Calculated properties

Q: What does r2SCAN meta-GGA give for VCo4Ge2 in R-3m?
A: The formation energy per atom is -0.05 eV per atom.

Q: What does r2SCAN meta-GGA give for LaCu7O12 in Im-3?
A: The maximum spin moment within an atomic sphere is 0.75 μB and the energy change from the most favourable altermagnetic order to the most favourable competing order is -62 meV per magnetic atom.

Task: estimate the r2SCAN meta-GGA result for the 193Ir Mössbauer parameters of La8Ir2Pt3 in C2/m, no. 12.
Answer: Ir isomer shift δ (vs. Ir metal) 3.67 mm/s

Q: What does r²SCAN+rVV10 give for Sr2SnSe5 in P2_12_12, no. 18?
A: The valence-band separation Ev1 − Ev2 is 0.00 eV.

Q: What does r2SCAN meta-GGA give for MnSc2S4 in Fd-3m?
A: The avg. Bader charge (Mn) is 1.28 e, the avg. Bader charge (Sc) is 1.89 e and the avg. Bader charge (S) is -1.27 e.

Q: What does r²SCAN shifted to the HSE06 gap give for Rb2Rh2US6 in C2/m, no. 12?
A: The theoretical energy difference ΔE (absorption onset minus band gap) is 0.08 eV, the energy at which direct absorption first reaches 10 per micrometre is 2.59 eV, the α_dir(589 nm) is 2.0 per μm and the maximum theoretical PV efficiency for a 0.5-micrometer-thick absorber (direct absorption only) is 22.5 %.

Task: estimate the r2SCAN meta-GGA result for ScPd2Ge in Cmcm.
Answer: principal EFG component Vzz at the Sc site 1.70 ×10²¹ V/m², η of the EFG at Sc 0.78, modulus of the scandium nuclear quadrupole coupling e²Qq/h 9.04 MHz, Sc NQR frequency ν_NQR (highest line) 1.81 MHz, principal EFG component Vzz at the Pd site 6.06 ×10²¹ V/m² and η of the EFG at Pd 0.56

Q: What does r²SCAN+U give for NaPuMoO4(SeO4) in I-4?
A: The Pu magnetic moment is 4.46 μB.

Task: estimate the r2SCAN meta-GGA result for RuRh2Ga3 in P-3m1, no. 164.
Answer: average QTAIM atomic volume of Ru 16.3 Å³, average QTAIM atomic volume of Rh 16.2 Å³ and average QTAIM atomic volume of Ga 10.7 Å³

Task: estimate the r²SCAN+rVV10 result for CaHAt2 in P-1, no. 2.
Answer: conduction-band effective mass at 5° to the b direction 0.60 m₀, effective mass mn* for electrons 5° away from the a axis 0.74 m₀ and electron effective mass at 2° from the normal to the ab plane 8.0 m₀

Task: estimate the r²SCAN+U+rVV10 shifted to the HSE06 gap result for TlMnAsI6 in P312, no. 149.
Answer: long-wavelength refractive index 2.54, high-frequency relative permittivity 6.47, refractive index at 589 nm 2.88, long-wavelength Δn 0.024, optical anisotropy Δn (589 nm) 0.052 and energy at which direct absorption first reaches 1 per micrometre 2.57 eV

Task: estimate the r²SCAN+rVV10 result for Ca6Pb2NCl in Fm-3m.
Answer: me* 0.14 m₀

Task: estimate the r²SCAN+rVV10 result for CsCd5Cl11 in C2/m, no. 12.
Answer: conduction-band density-of-states effective mass 0.44 m₀, 300 K effective density of conduction-band states NC 7.2e+18 cm^-3, energy offset of the second conduction band from the first 1.15 eV, effective mass of a hole (m*h) 1.7 m₀, density of states effective mass of holes 3.8 m₀ and effective density of states in the valence band at 300 K 1.9e+20 cm^-3

Q: What does r²SCAN + SOC give for MgSc2O4 in Fd-3m, no. 227?
A: The VB split-off energy is 0.035 eV, the energy separation of the spin-split valence bands is 0.00 meV, the valence-band spin-splitting coefficient α is 0.00 eV Å, the conduction-band spin splitting Δc is 0.00 meV and the spin-splitting parameter α of the conduction band is 0.00 eV Å.

Task: estimate the r2SCAN meta-GGA result for BaCuGa2 in R-3m.
Answer: C11 110 GPa, C12 35.1 GPa, C13 22.7 GPa, C33 93.1 GPa, C44 22.3 GPa and C14 11.0 GPa

Q: What does r2SCAN meta-GGA give for Fr2NaCmF6 in Fm-3m?
A: The E(VB) − E(VB−1) in the spin channel of the valence-band maximum is 0.00 eV and the E_VBM − E_VBM(opposite spin) is 2.47 eV.

Q: What does r2SCAN meta-GGA give for Zr3AgN in Cmcm, no. 63?
A: The interband ε2 at 3 eV is 11 and the interband ε2 at 5 eV is 8.1.

Task: estimate the r²SCAN+rVV10 result for MgHgSe2 in P2_1/m, no. 11.
Answer: principal EFG component Vzz at the Mg site -0.89 ×10²¹ V/m², η of the EFG at Mg 0.46, modulus of the magnesium nuclear quadrupole coupling e²Qq/h 4.28 MHz and Mg NQR frequency ν_NQR (highest line) 1.24 MHz

Q: What does r2SCAN meta-GGA give for Mg3In6Sn2 in P1, no. 1?
A: The crystal density is 5.97 g/cm^3.

Q: What does r2SCAN meta-GGA give for BaPdCr2O8 in P-3, no. 147?
A: The minimum chromium–oxygen bond distance d_min is 1.63 Å, the minimum palladium–oxygen bond distance d_min is 2.13 Å and the minimum barium–oxygen bond distance d_min is 2.89 Å.

Q: What does r²SCAN+rVV10 shifted to the HSE06 gap give for TlYCdCl6 in P-31c, no. 163?
A: The energy at which direct absorption first reaches 1 per micrometre is 5.03 eV, the theoretical energy difference ΔE (absorption onset minus band gap) is 0.37 eV, the energy at which direct absorption first reaches 10 per micrometre is 5.64 eV, the α_dir(589 nm) is 0.00 per μm and the maximum theoretical PV efficiency for a 0.5-micrometer-thick absorber (direct absorption only) is 0.0 %.

Task: estimate the r2SCAN meta-GGA result for MoPt2Si3 in Pmc2_1, no. 26.
Answer: N(EF) with SOC 0.19 per eV per atom

Task: estimate the r2SCAN meta-GGA result for Chevrel phase YbMo6Se8.
Answer: magnitude of the Yb spin magnetic moment with spin-orbit coupling 0.19 μB and total spin moment M_spin with spin–orbit coupling (SOC) 0.18 μB per formula unit

Q: What does r2SCAN meta-GGA give for Cu(BF4)F in P4/n, no. 85?
A: The energy above the convex hull is 13 meV atom⁻¹, the crystal binding energy relative to isolated atoms is 4.59 eV per atom and the crystal density is 3.73 g/cm^3.

Task: estimate the r2SCAN meta-GGA result for Ca5As2OS in Cmc2_1, no. 36.
Answer: C11 103 GPa, C12 34.3 GPa, C13 27.4 GPa, C22 65.8 GPa, C23 29.5 GPa and C33 50.8 GPa

Task: estimate the r2SCAN meta-GGA result for Bi2CuO3(SO4) in C2/c, no. 15.
Answer: C46 -4.0 GPa

Q: What does r²SCAN shifted to the HSE06 gap give for KSnF5 in C2/c, no. 15?
A: The refractive index for 589 nm light polarised parallel to the c-axis is 1.35, the index of refraction along b at a wavelength of 589 nm is 1.37 and the refractive index n at 589 nm for polarisation normal to (100) is 1.37.

Q: What does r²SCAN shifted to the HSE06 gap + SOC give for BaCa2Bi2 in P-3m1?
A: The refractive index perpendicular to the c axis at 589 nm is 3.25 and the refractive index for 589 nm light polarised parallel to the c-axis is 3.98.

Task: estimate the r2SCAN meta-GGA result for HfIr2Zn in Fm-3m, no. 225.
Answer: shear modulus 98.9 GPa, Young's modulus (Y) 260 GPa, Poisson's ratio ν 0.31, crystal density 16.9 g/cm^3, hydrostatic bulk modulus 231 GPa and A^U 0.48

Task: estimate the r2SCAN meta-GGA result for CrSbSe2 in R-3m, no. 166.
Answer: plasma energy ħω_p 4.43 eV, √⟨v_F²⟩ 10.3 ×10⁵ m/s, ρ·λ 25.9 ×10⁻¹⁶ Ω m², smallest principal plasma frequency 1.40 eV, ωp,max 5.34 eV and ρλ along the most favorable axis 17.9 ×10⁻¹⁶ Ω m²

Q: What does r²SCAN+rVV10 shifted to the HSE06 gap give for Na5CaBr7 in Cmcm?
A: The refractive index along the a axis at 589 nm is 1.77, the index of refraction along b at a wavelength of 589 nm is 1.76 and the refractive index for 589 nm light polarised parallel to the c-axis is 1.76.

Task: estimate the r²SCAN+rVV10 result for Cs4H2BrF in Imma.
Answer: avg. Bader charge (Cs) 0.81 e, avg. Bader charge (H) -0.77 e, avg. Bader charge (Br) -0.81 e and avg. Bader charge (F) -0.89 e